{"formula": "orthorhombic Ti2Al3", "sg": "#43", "xc": "DFT (PBEsol)", "density of states within about 0.2 eV of the Fermi level [states/eV per atom]": 0.578, "shear modulus (Hill average) [GPa]": 78.07, "Young's modulus (Hill average) [GPa]": 191.1, "Poisson's ratio (Hill average)": 0.224, "longitudinal speed of sound in a polycrystal [km/s]": 7.692, "transverse speed of sound in a polycrystal [km/s]": 4.589}
{"formula": "tetragonal K3InBr4", "sg": "#139", "case": "+3.6% (001) biaxial strain, out-of-plane dimension fixed", "xc": "DFT (r2SCAN)", "remark": "without LO-TO splitting", "top optical phonon [cm-1]": 121}